Calculated properties

| formula | case | functional | remark | result |
|---|---|---|---|---|
| the aqueous reaction C2H12O4Si4 (SMILES C[Si]1(C)O[SiH2]O[SiH2]O[SiH2]O1) + H2O → Si(OH)(CH3)2(OSiH2OSiH2OSiH2OH) | undissociated molecules at 1 mol/L in pure water, no explicit solvent | ωB97M-V/SMD//B3LYP-D4 | checked against only a few measurements | ΔG of reaction (25 °C) 28.4 kJ/mol; ΔE_rxn (electronic) -4.0 kJ/mol |
| the aqueous reaction HCl + Si(OH)3(OSc(OH)2(H2O)) → Si(OH)4 + ScCl(OH)2(H2O) | undissociated molecules at 1 mol/L in pure water, no explicit solvent | DLPNO-CCSD(T)/CBS//B3LYP-D4 plus ωB97M-V/SMD solvation | checked against only a few measurements | ΔG of reaction (25 °C) -51.2 kJ/mol |
| aqueous-phase reaction between H₂O₂ and Ge(OH)₃(NHGeH₃) forming Ge(OH)₃(OOH) and GeH₃(NH₂) | 1 mol dm⁻³ in pure water, undissociated forms, no explicit solvent | PBE0-D3(BJ)/SMD//B3LYP-D4 | checked against only a few measurements | ΔG of reaction (25 °C) 8.3 kJ/mol |
| aqueous-phase reaction between H₂O and Si(OH)₃(SiH₂PH₂) forming Si(OH)₄ and SiH₃(PH₂) | 1 mol dm⁻³ in pure water, undissociated forms, no explicit solvent | ωB97M-V/SMD//B3LYP-D4 | checked against only a few measurements | ΔG of reaction (25 °C) -127.7 kJ/mol; ΔE_rxn (electronic) -109.8 kJ/mol |
| formation of Si(OH)₄ and TiF₃(OH) from H₂O and TiF₃(OSi(OH)₃) in an aqueous medium | 1 mol dm⁻³ in pure water, undissociated forms, no explicit solvent | DLPNO-CCSD(T)/CBS//B3LYP-D4 plus ωB97M-V/SMD solvation | checked against only a few measurements | ΔG of reaction (25 °C) 0.3 kJ/mol |
| aqueous-phase reaction between S(O)₂(OH)(OOH) and GeH₂(OH)(GeH₃) forming H₂SO₄ and GeH₂(OH)(OGeH₃) | 1 mol dm⁻³ in pure water, undissociated forms, no explicit solvent | LC-ωPBE-D3(BJ)/SMD//B3LYP-D4 | checked against only a few measurements | ΔG of reaction (25 °C) -394.7 kJ/mol |